First-principles data

compound	system	method	remark	ΔE_seg,FS from substitutional bulk W, solute in as-cleaved position, negative if bound [eV]
Cl-doped Σ3 (112)[11̄0] symmetric tilt grain boundary in bcc W	areal solute density 1/0.74 nm⁻²	r²SCAN	not checked against measurements	-6.76